Calculated properties

In the lab, unstrained ZnSe (cubic, F-43m) shows a bulk modulus of 59.5 GPa (single crystal, 298 K, from single-crystal elastic constants at constant E). When ZnSe in P63mc (on the lattice of ZnS) is calculated with MACE-MPA-0+D3(BJ) (machine-learned potential), the B0 is 121 GPa. When trigonal Be₂Cd₃SSe₅Zn in P3m1 is calculated with PET-OMAD-S (machine-learned potential), the B0 is 60 GPa. Experimentally, Na (Im-3m) has a bulk modulus of 6.3 GPa (293 K). We ran PBE on Na in Im-3m and found that its B0 is 8 GPa. We ran PET-OMat-S (machine-learned potential) on rhombohedral Co₃Pd₂ in R3̄m and found that its B0 is 173 GPa. When orthorhombic CdMg₆S₈Zn in Cmmm is calculated with MACE-MPA-0 (machine-learned potential), the B0 is 71 GPa. In experiments on S2Sn (P-3m1), the bulk modulus is 27.9 GPa. We ran PBE+D3(BJ) on 1T-S₂Sn and found that its B0 is 36 GPa. Experiment gives CdO (Fm-3m) a bulk modulus of 148 GPa (monteponite, isothermal). When monteponite (CdO) is calculated with r2SCAN, the B0 is 150 GPa. When Ti4Ir7Co in C2/m is calculated with PET-OMat-S (machine-learned potential), the B0 is 233 GPa.